formula, symmetry, case, theory, remark, result
"aqueous conversion of [Ce(NO2)(H2O)7]²⁺ (distorted capped square antiprismatic, doublet, ligand bound by 2 O) to [Ce(NO2)(H2O)8]²⁺ (tricapped trigonal prismatic, doublet, ligand bound by 1 N)", -, "balanced by liquid water; ligand, in any protonation state: nitrite", LC-ωPBE-D3(BJ)/SMD//B3LYP-D4 with no outer waters, not checked against measurements, standard Gibbs free energy change at 25 °C 26.6 kJ mol⁻¹
"a C dangling bond (backed by three Si, a C adatom over a second-layer C) near the interface of SiO2 on the polar faces of 4H-SiC (model 2)", -, "0.5 Å into the amorphous SiO2 from interface 1, the Si face, (0001), of 4H-SiC against SiO2, total charge 0, reaction: C• + H2 → C-H + H", r²SCAN+rVV10, "one path at one site in one model; the released atom ends up bonded, not free; the same calculation in HSE06 missed its lab check", "IS energy referenced to the separated reactants, neutral dangling bond and gas-phase H2 0.30 eV; E_TS relative to neutral DB + H2(g) 0.55 eV; energy of the final state with respect to the neutral dangling bond plus free H2 -2.33 eV"
cubic calcium fluoride, -, "yttrium-fluorine pair (Y_Ca–F_i), in its lowest form at each charge", DD-r²SCAN, the supercell may bias an open shell's anisotropy; not checked against measurements, "minimum dE_f/dε over defect orientations for biaxial tensile strain in the (001) plane, q = +1, E_F at the VBM -54 meV/%; max. slope of formation energy vs. (001) biaxial tensile strain across orientational variants of the defect, q = +1, E_F = VBM -48 meV/%; rate of change of the formation energy with uniaxial-stress tensile strain along [110], q = +1, Fermi energy at the valence band edge, lowest value over orientations -33 meV/%; upper limit over orientations of the formation energy vs. tensile strain slope, uniaxial stress along [110], charge +1, Fermi energy at the valence band edge 6 meV/%"
missing Si atom near the interface of SiO2 with Si(001) (model 3), -, "2.1 Å into the Si from interface 1, at a site bonded to 4 Si", HSE06 hybrid DFT, one site in one model; one charge is only metastable; the defect moves or rebonds away from this site; includes a wider rearrangement of the stack; its rebonding leaves an atom further out short of a bond; this method missed its lab check, defect level (+2/+1) above E_V of silicon -0.10 eV; (+2/+1) charge transition level below the CBM of Si 1.23 eV; thermodynamic charge-state transition energy (+2/+1) measured from the valence band top of amorphous SiO2 3.32 eV; conduction band minimum of amorphous SiO2 minus the (+2/+1) charge transition level 4.15 eV; defect level (-1/-2) above E_V of silicon 1.45 eV; (-1/-2) charge transition level below the CBM of Si -0.32 eV
orthorhombic (Pca2_1) Hf0.5Zr0.5O2(001) ferroelectric capacitor with Ta-terminated TaN(111) electrodes at zero bias, -, "8 cation planes thick, ordered alloy, rock-salt TaN strained to fit the film, abrupt single-domain model, polarization counted from cubic fluorite, with 1/2 H added for each outermost cation at its top interface, polarized toward the top interface", LDA on r²SCAN+rVV10 geometries, not checked against measurements; an electrode reconstructed; an electrode reconstructed in the reference capacitor; includes any change in the interface's reconstruction, "energy change from the stoichiometric interface, relative to H2 at 0 K, uncorrected -1.28 eV per H added"
the reaction Al(CH3CH(CH2)CH3)* → Al* + CH3CH(CH2)CH3* on Al/Cu-terminated η2-CuAl(001) (axes b < c < a), -, -, RPBE//rev-vdW-DF2, this method puts whole depositions too far uphill, "surface reaction energy ΔE, each adsorbate in its own cell 0.01 eV"
zincite (ZnO), -, "technetium substituting for zinc, net spin 3 μB at charge +2 and 4 μB at charge +1, in a metastable form at charge +2", DD-r²SCAN, -, total mass-weighted distortion ΔQ (+2/+1) 2.46 amu^½ Å; maximum atomic displacement between charge states +2 and +1 0.22 Å
baddeleyite (zirconia), -, "lanthanum-vacancy pair (La_Zr–V_O), charge 0, spin 1/2, on the O site with 3 Zr at a mean 2.09 Å, about C1 symmetry, nucleus: Zr with 7 O at 2.04 to 2.29 Å, 3.46 Å from the atom with the most spin", r²SCAN on HSE06 geometries, -, ∫(ρ↑ − ρ↓) dV over the atom's Voronoi cell 0.006 electrons
amorphous Ga-Zn mixed oxide with a molar Ga-to-Zn ratio of 1:2, -, "Zn atom (neighbours O at 1.89, 1.91 and 1.92 Å; nearest metal Zn at 2.82 Å; 2.14 Å from the defect) at an O vacancy holding one H (charge 0; as H on metal; the missing O was bonded to 1 Ga and 3 Zn; nearest metals Zn at 1.7 Å, Zn at 2.0 Å, Zn at 2.1 Å, Ga at 2.2 Å and Zn at 3.3 Å)", HSE06 on r²SCAN geometries, a learned potential made the glass; this form is never the stable one in HSE06, s contribution to the local spin moment in the PAW sphere 0.017 electrons; l = 1 projected spin population in the atom's PAW augmentation sphere 0.030 electrons; local d spin magnetization in the PAW sphere 0.016 electrons
reaction Ir(cod)(Cp)* → Ir(cod)* + (Cp)* on Ir(111) precovered with 7.4 O per nm², -, "1.61 nm² cell, cod: 1,5-cyclooctadiene", harmonic transition-state theory on RPBE//rev-vdW-DF2, "DFT didn't follow the whole path; may be too fast, as any rise to the separated fragments isn't counted; the reactant is unbound in this method, so this means little", log10 of the forward rate constant in s⁻¹ at 200 °C -11.4; log10 of the forward rate constant in s⁻¹ at 300 °C -7.0; log10 of the forward rate constant in s⁻¹ at 400 °C -3.9
clean Mo(110), -, "Cl atom (bonded to Si) of intact adsorbed SiMeCl3, coverage 0.89 per nm²", r²SCAN on r²SCAN+rVV10 geometries, "at best metastable, as a reacted form is lower", Bader charge on Cl in the ground state -0.74 e
interstitial H near the interface of amorphous SiO2 on monolayer MoS2, -, "0.4 Å into the monolayer MoS2 from interface 1, bonded to 1 O at charge +1, bonded to 1 S at charge -1, Fermi level at the VBM of monolayer MoS2, against H2 molecules", HSE06+D3(BJ), one site in one model; its depth differs with its charge; not checked against measurements, defect formation energy E_f for q = +1 -0.06 eV
MgO (magnesium oxide), -, "lithium-nitrogen pair (Li_Mg–N_O), charge 0, spin 1, about C2v symmetry, nucleus: Mg with 5 O at 2.03 to 2.12 Å and 1 N at 2.19 Å, 2.19 Å from the atom with the most spin, mean of 4 alike", DD-PBE0 on HSE06 geometries, "the sign means little, as η is near 1", magnesium-25 quadrupole coupling constant eQV_zz/h 2.27 MHz
wurtzite GaN, P63mc, "Mg on Ga's site next to Mn on Ga's site, charge -1, spin 2, about Cs symmetry, nucleus: Mg with 4 N at 2.03 to 2.09 Å, part of the defect, 3.13 Å from the atom with the most spin", r²SCAN on HSE06 geometries, the isotropic part lacks core polarization, A_iso(²⁵Mg) -0.48 MHz; anisotropic ²⁵Mg hyperfine coupling constant b (A∥ = a + 2b) -0.15 MHz
monoclinic HfO2, P21/c, "In on Hf's site next to Ta on Hf's site, charge +1, spin 1/2, about C1 symmetry, nucleus: Ta with 7 O at 1.93 to 2.25 Å, part of the defect, 3.71 Å from the atom with the most spin", PBEsol on HSE06 geometries, transition-metal guests' couplings missed their lab check; the isotropic part lacks core polarization, anisotropic hf constant b(¹⁸¹Ta) (defined by A∥ = a + 2b) 0.39 MHz
hexagonal TaN (tantalum nitride), P-62m, Cr_i migration, optB86b-vdW on r²SCAN geometries, not checked against measurements; a lower path may be missing, migration barrier E_m (∥ [001]) 1.16 eV; migration barrier in all three dimensions 1.38 eV
product complex of the gas-phase protolysis MgCp2 + HI → MgCpI + CpH, -, singlet, ωB97M-V//ωB97X-D3(BJ), not checked against measurements, enthalpy relative to the separated reactants at 298 K -85.7 kJ mol⁻¹
wurtzite AlN with Mg on 8.33% of the cation sites and Si on 8.33% of the cation sites, -, "(0001) film at 0% biaxial strain, one quasi-random Al40Mg4Si4N48 cell, uniform polarization reversal through the layered hexagonal structure", DFT (PBEsol), the same calculation in r2SCAN+rVV10 missed its lab check; real films switch at far lower fields, "intrinsic coercive field for forward switching, from the steepest slope of the energy path 35.5 MV/cm; theoretical intrinsic coercivity from the steepest slope of the polarization-reversal path, backward 35.4 MV/cm"
gaseous Ga(allyl)2, -, name: bis(allyl)gallium, binary-encounter-Bethe (BEB) theory on Hartree-Fock orbitals with an ωB97M-V threshold, this method missed its lab check, maximum total electron-impact ionization cross section 18.3 Å²
"surface reaction Al(CH2CHCH2)(CH3)2_ads → Al(CH2CHCH2)(CH3)_ads + CH3_ads on NiAl(100), Al termination", -, -, harmonic transition-state theory on rev-vdW-DF2, this method missed its lab check on barriers, "log10 of the forward rate constant in s⁻¹ at 200 °C 9.4; log10 of the forward rate constant in s⁻¹ at 300 °C 10.0; log10 of the forward rate constant in s⁻¹ at 400 °C 10.4; common logarithm of the rate constant of the back reaction in s⁻¹ per site, at 300 °C and unit coverages 5.8; log10 of the probability of reaction per surface impingement from the gas at 300 °C 0.0"
a-HfO2 on a-In3GaZn2O8, -, O atom (bonded to 2 In at 2.15 to 2.17 Å and 2 Hf at 2.22 to 2.33 Å; 4.5 Å from the defect's centre; 0.8 Å into the amorphous In3GaZn2O8 from the interface) at an O vacancy (charge +2; 0.1 Å into the amorphous HfO2 from the interface) in a stack, PBEsol ΔSCF on HSE06 geometries, atoms' shifts narrowly missed their lab check; one small model of the interface; includes a wider rearrangement of the stack; atoms move off their sites, "O 1s core-level shift relative to the same atom in the defect-free structure 0.20 eV; O 1s chemical shift due to initial-state effects, relative to the same atom in the defect-free system 0.04 eV; screening part of the defect-induced O 1s core-level shift (same atom, with vs. without the defect) 0.16 eV"
"Si0.5Ge0.5(100)-(2×1), with one H on each dimer atom", -, "etch step (*Ge)(*Si)(*SiH)Ge(OH) + H2O(g) + H2O(g) → (*Si)(*SiH)Ge(OH)2 + *GeH + H2O(g) (H2O breaking the Ge-Ge back bond, with a second H2O as the proton's relay), at the Ge that starts bonded to O at 1.81, Si at 2.40, Si at 2.47 and Ge at 2.45 Å, whose 2.45 Å bond breaks, 1.22 nm² cell", transition-state theory on HSE06-D3(BJ)//r²SCAN+rVV10 with a ωB97M-V cluster correction, r2SCAN+rVV10 missed its lab check on barriers; one random arrangement of the alloy, "log10 of the forward rate constant (s⁻¹) at 25 °C, starting from the adsorbed reactant -25.0; log10 of the forward rate constant (s⁻¹) at 250 °C, starting from the adsorbed reactant -9.5; log10 of the forward rate constant (s⁻¹) at 600 °C, starting from the adsorbed reactant -1.3"
reactant complex of the gas-phase protolysis WH2Cp2 + HBr → WHCp2Br + H2, -, singlet, ωB97X-D3(BJ), -, internuclear distance R(H–H) of the bond created by the reaction 1.64 Å; H–H Mayer bond order (bond formed in the reaction) 0.04
amorphous In-Zn mixed oxide with a molar In-to-Zn ratio of 2:1, -, "In atom (with a share of the trapped electrons; neighbours O at 2.11, 2.25, 2.31 and 2.43 Å; nearest metal In at 2.78 Å; 1.88 Å from the defect) at an O vacancy (charge 0; the missing O was bonded to 3 In; nearest metals In at 1.9 Å, In at 2.0 Å, In at 2.5 Å, Zn at 3.0 Å and Zn at 3.1 Å)", HSE06 ΔSCF on r²SCAN geometries, not checked against measurements; a learned potential made the glass, In 3d core-level shift (CLS) from the mean In binding energy in the pristine film -0.05 eV